When HfS4Se6Sn4 in P3m1 is calculated with PET-OMAD-S+D3(BJ) (machine-learned potential), the C44 is 15.40 GPa and the νH is 0.263.
We ran PET-OMat-S (machine-learned potential) on BiCo2GaNb2 in I-42d and found that its C44 is 56.16 GPa, its ω_max(Γ) of the simulation cell is 268.1 1/cm, its νH is 0.298, its polycrystalline longitudinal sound velocity is 5.060 km s⁻¹, its transverse sound velocity vt of the polycrystalline aggregate is 2.713 km s⁻¹ and its elastic-constant Debye temperature TD is 348.3 K.
We ran DFT (PBEsol) on LiBaAlSb2 in I-4m2 and found that its C44 is 17.14 GPa, its νH is 0.274, its polycrystalline longitudinal sound velocity is 3.704 km s⁻¹, its transverse sound velocity vt of the polycrystalline aggregate is 2.065 km s⁻¹ and its elastic-constant Debye temperature TD is 227.9 K.
When NbPdPtRh in I-4m2 is calculated with SevenNet-0 (machine-learned potential), the C44 is 70.85 GPa, the νH is 0.400, the polycrystalline longitudinal sound velocity is 4.686 km s⁻¹, the transverse sound velocity vt of the polycrystalline aggregate is 1.917 km s⁻¹ and the elastic-constant Debye temperature TD is 258.7 K.
When AlF6NaSr in P312 is calculated with PET-MAD-S 1.6 (machine-learned potential), the C44 is 40.68 GPa, the νH is 0.306, the polycrystalline longitudinal sound velocity is 5.460 km s⁻¹, the transverse sound velocity vt of the polycrystalline aggregate is 2.887 km s⁻¹ and the elastic-constant Debye temperature TD is 399.0 K.
We ran SevenNet-l3i5 (machine-learned potential) on NNiSiY in P4/nmm and found that its C44 is 43.15 GPa, its νH is 0.377, its polycrystalline longitudinal sound velocity is 6.009 km s⁻¹, its transverse sound velocity vt of the polycrystalline aggregate is 2.667 km s⁻¹ and its elastic-constant Debye temperature TD is 370.3 K.
When BaSr3Te4 in P4/mmm is calculated with MACE-MPA-0 (machine-learned potential), the C44 is 15.21 GPa, the νH is 0.238, the polycrystalline longitudinal sound velocity is 3.560 km s⁻¹, the transverse sound velocity vt of the polycrystalline aggregate is 2.089 km s⁻¹ and the elastic-constant Debye temperature TD is 202.3 K.
We ran PET-OMat-S (machine-learned potential) on MnMo4 in R-3m (remark: not the ground state) and found that its C44 is 102.9 GPa, its νH is 0.308, its polycrystalline longitudinal sound velocity is 5.967 km s⁻¹, its transverse sound velocity vt of the polycrystalline aggregate is 3.145 km s⁻¹ and its elastic-constant Debye temperature TD is 425.8 K.
When Ag2CaP2Sr in P-3m1 is calculated with DFT (PBEsol), the C44 is 35.05 GPa, the νH is 0.249, the polycrystalline longitudinal sound velocity is 4.789 km s⁻¹, the transverse sound velocity vt of the polycrystalline aggregate is 2.767 km s⁻¹ and the elastic-constant Debye temperature TD is 329.8 K.
We ran DFT (PBEsol) on BNiRh2Ti in P4/mmm and found that its C44 is -13.37 GPa, its highest spin magnetic moment among all atomic sites is 0.398 Bohr magnetons, its intraband plasma frequency ωp (isotropic average) is 3.078 eV, its free-carrier plasma energy in the ab plane is 3.182 eV, its intraband plasma frequency ωp (E ∥ c) is 2.861 eV and its ρ × λ (directional average) is 10.05 10⁻¹⁶ Ω m².
When F3Li2Na in I4/mmm is calculated with DFT (PBEsol), the C44 is 13.74 GPa.
We ran MACE-MPA-0 (machine-learned potential) on C2HfMo3N2 in P-3m1 and found that its C44 is 64.57 GPa, its νH is 0.357, its polycrystalline longitudinal sound velocity is 6.721 km s⁻¹, its transverse sound velocity vt of the polycrystalline aggregate is 3.165 km s⁻¹ and its elastic-constant Debye temperature TD is 478.3 K.